{"formula": "InSb3SeS2Te3", "case": "free-standing 2D crystal", "xc": "DFT (PBE)", "remark": "doubtful", "conduction band minimum below the vacuum level [eV]": 4.86}
{"formula": "GeSSe", "sg": "P3m1, No. 156", "case": "free-standing 2D crystal, 4 layers", "xc": "PBEsol0", "remark": "doubtful: the step to a band edge, which was taken from another method's bands, may not hold here", "conduction band minimum below the vacuum level [eV]": 6.18}
{"formula": "cesium oxide (Cs2O)", "sg": "R-3m, No. 166", "case": "(11-20) face, 4.3 Å film", "experimental value": "Cs2O (R-3m): electron affinity 0.6 eV", "xc": "DFT-LDA", "conduction band minimum below the vacuum level [eV]": 1.55}
{"formula": "tin dioxide (SnO2)", "sg": "Pbca, No. 61", "case": "(010) face, 14.5 Å film", "experimental value": "SnO2 (P42/mnm): electron affinity 4.3 eV", "xc": "DFT (PBEsol)", "conduction band minimum below the vacuum level [eV]": 6.69}
{"formula": "orthorhombic magnesium germanium nitride(010)", "sg": "Pna2_1, No. 33", "case": "13.3 Å film", "xc": "DFT (PBE)", "conduction band minimum below the vacuum level [eV]": 3.22}
{"formula": "BiSbSe3", "sg": "R3m, No. 160", "case": "free-standing 2D crystal, 1 layer", "xc": "PBE+D3(BJ)", "remark": "doubtful", "conduction band minimum below the vacuum level [eV]": 4.94}
{"formula": "AlSc5N6(100)", "sg": "C2/m, No. 12", "case": "20.1 Å film", "xc": "DFT-LDA", "conduction band minimum below the vacuum level [eV]": 3.74}
{"formula": "CdHgS2", "sg": "Pmn21", "case": "(100) surface, 6.2 Å film", "xc": "DFT-LDA", "conduction band minimum below the vacuum level [eV]": 4.45}